Simulation summary

Q: What does HSE06 give for barium platinate (Pm-3m)?
A: The ΔH_f is -1.30 eV per atom.

Task: estimate the HSEsol result for CuPt-ordered In0.5Ga0.5P.
Answer: ΔH_f -0.38 eV per atom